First-principles data

CaRuSn(100) surface (P4/nmm), slab thickness = 11.3 Å; LDA; work function Φ: 3.8 eV
TaRhCoZn(100) surface (I-4m2), slab thickness = 8.0 Å; PBEsol; work function Φ: 4.7 eV
Au4In2SnSb (I4/mmm), (100) surface, 11.2 Å film; HSE06; work function Φ: 4.2 eV
ordered Hf₀.₅Zr₀.₅Si(110) surface (P4/mmm), slab thickness = 10.6 Å; PBEsol (remark: doubtful); work function Φ: 4.5 eV